Computed values

Compound	Case	Functional	Remark	Result
gaseous ZrHCl2	name: dichlorohydridozirconium	binary-encounter-Bethe (BEB) theory on G0W0 levels//ωB97X-D3(BJ)	not checked against measurements	70 eV total electron ionisation (EI) cross-section 12.2 Å²; 100 eV total electron ionisation (EI) cross-section 11.6 Å²; 200 eV total electron ionisation (EI) cross-section 8.87 Å²; 500 eV total electron ionisation (EI) cross-section 5.06 Å²; 1000 eV total electron ionisation (EI) cross-section 3.03 Å²
bare Mo(110)	band of the C-O stretch of O bonded to C and two Mo (the lower in wavenumber of 2 such; one mode per cell) at the reacting site after the step CoCp(CO)2 → Co(C5H5)(CO)* + CO*, 1.1 nm² cell	PBEsol	such values missed their lab check in r2SCAN+rVV10; the product may have lower forms	harmonic frequency 1098 cm⁻¹
β-ZrF4 (-111) facet	reaction ZrI3* + F* + HI(g) → ZrI4* + HF(g) at a top Zr atom (originally bonded to 6 F), lateral cell area of 1.80 nm²	ωB97M-V//r2SCAN+rVV10	not checked against measurements	ligand-uptake reaction energy 1.21 eV
bare aluminum (111) substrate	band of the antisymmetric Mo-F stretch of F bonded to Al and Mo (mixed with the motion of the slab's own bonds; 2 modes per cell) at the reacting site after the step MoF6 → MoF5* + F*, lateral cell size 1.1 nm²	PBEsol	not checked against measurements; the product may have lower forms; less sure, as it couples to atoms that were held	per-cell infrared absorption intensity for light polarized normal to the surface 0.5 km/mol